Simulation summary

1. SnCuO2 (P4/nmm, no. 129): GGA-PBEsol average DOS within approximately ±0.2 eV of the Fermi level 0.336 states/eV per atom
2. hcp iridium, (10-10) surface, 9.5 Å film: WC average DOS within approximately ±0.2 eV of the Fermi level 1.191 states/eV per atom
3. Be2MnCo (Fm-3m, no. 225), (110) surface, 7.4 Å film: GGA-PBE average DOS within approximately ±0.2 eV of the Fermi level 0.625 states/eV per atom, spin polarization near the Fermi level -17.48 %, highest spin moment of any atom 2.921 μB
4. Ag2Cu2Al (R3m): GGA-PBE average DOS within approximately ±0.2 eV of the Fermi level 0.289 states/eV per atom
5. Fe3Ge (Pm-3m, no. 221), (111) surface, 10.5 Å film: DFT-LDA average DOS within approximately ±0.2 eV of the Fermi level 0.721 states/eV per atom, spin polarization near the Fermi level -51.67 %, highest spin moment of any atom 2.213 μB
6. PtNiZn2, slab cut parallel to the (110) plane, about 9 Å thick ({101} on the underlying tetragonal axes), with Cu for the outermost Ni: GGA-PBEsol average DOS within approximately ±0.2 eV of the Fermi level 0.308 states/eV per atom
7. Ta2Mo2CN (I-4m2, no. 119), (100) surface, 6.5 Å film: GGA-PBEsol average DOS within approximately ±0.2 eV of the Fermi level 0.763 states/eV per atom
8. TiCrC2 (R-3m, no. 166), (11-20) surface, 7.3 Å film: GGA-PBE (remark: doubtful) average DOS within approximately ±0.2 eV of the Fermi level 0.576 states/eV per atom
9. HfTaSe4 (C2/m, no. 12), atomically thin sheet, 2 layers: optB88-vdW average DOS within approximately ±0.2 eV of the Fermi level 0.383 states/eV per atom
10. NiHgAl4 (R-3m), (11-20) surface, 4.1 Å film: DFT-LDA average DOS within approximately ±0.2 eV of the Fermi level 0.500 states/eV per atom
11. ruthenium metal, slab cut parallel to the (10-10) plane, about 9 Å thick, with Co for the outermost Ru: GGA-PBE average DOS within approximately ±0.2 eV of the Fermi level 1.258 states/eV per atom, spin polarization near the Fermi level 0.88 %, highest spin moment of any atom 1.300 μB
12. TiIrSi2 (Pmc21), (010) surface, 9.3 Å film: r²SCAN average DOS within approximately ±0.2 eV of the Fermi level 0.609 states/eV per atom